Calculated properties

HSE predicts that La on Hf's site in monoclinic HfO2 (P21/c) (charge +1, spin 1, about C1 symmetry, nucleus: Hf with 7 O at 2.02 to 2.29 Å, 3.92 Å from the atom with the most spin) (remark: a lower, rearranged state exists; the isotropic part lacks core polarization) has a Hf-177 isotropic HFCC of 2.60 MHz and a ¹⁷⁷Hf dipolar HFC A_dip (A∥ = A_iso + 2A_dip) of 1.73 MHz.